Computed values

RbCrCl3 (space group #15); EV93 (remark: not the ground state); largest spin moment on one atom 3.692 μB